r²SCAN predicts that LaCmAu₂ [Pbcm, No. 57] has a maximum magnetic moment on an individual atom of 6.94 Bohr magnetons, a saturation magnetization of 0.00 T, an absolute value of the spin polarization at EF of 0.00 % and an energy advantage of parallel spin alignment over the best alternative arrangement of -41 meV per magnetic atom. r²SCAN predicts that FeNi2Au [P-1] (remark: the magnetic order is undecided) has a maximum magnetic moment on an individual atom of 3.19 Bohr magnetons, a saturation magnetization of 1.03 T, an absolute value of the spin polarization at EF of 46 % and an energy advantage of parallel spin alignment over the best alternative arrangement of 0.0 meV per magnetic atom. r²SCAN predicts that Ti₂Cr₃Ge₄ [Pnma, No. 62] has a maximum magnetic moment on an individual atom of 2.83 Bohr magnetons, a saturation magnetization of 0.00 T, an absolute value of the spin polarization at EF of 0.00 % and an energy advantage of parallel spin alignment over the best alternative arrangement of -81 meV per magnetic atom. r²SCAN predicts that MnFe₂Pd [I4̄m2, No. 119] has a maximum magnetic moment on an individual atom of 3.74 Bohr magnetons, a saturation magnetization of 2.13 T, an absolute value of the spin polarization at EF of 58 % and an energy advantage of parallel spin alignment over the best alternative arrangement of 55 meV per magnetic atom. r²SCAN predicts that Nd₂CuAlO₆ [P2₁/c, No. 14] (remark: 4f moments left out) has a maximum magnetic moment on an individual atom of 1.03 Bohr magnetons, a saturation magnetization of 0.00 T and an energy advantage of parallel spin alignment over the best alternative arrangement of -5 meV per magnetic atom. PBEsol predicts that CrFe5C3 [P2/m] has a maximum magnetic moment on an individual atom of 1.52 Bohr magnetons, a saturation magnetization of 1.16 T, an absolute value of the spin polarization at EF of 29 % and an energy advantage of parallel spin alignment over the best alternative arrangement of 39 meV per magnetic atom. r²SCAN predicts that Sr₄CoFeN₄ [P2₁/m, No. 11] (remark: the magnetic order is undecided) has a maximum magnetic moment on an individual atom of 1.82 Bohr magnetons, a saturation magnetization of 0.00 T and an absolute value of the spin polarization at EF of 0.00 %. r²SCAN gives Ti₄Mn₂Al [R3̄m, No. 166] (remark: the magnetic order is undecided) a maximum magnetic moment on an individual atom of 3.55 Bohr magnetons, a saturation magnetization of 0.00 T, an absolute value of the spin polarization at EF of 0.00 % and an energy advantage of parallel spin alignment over the best alternative arrangement of -3 meV per magnetic atom.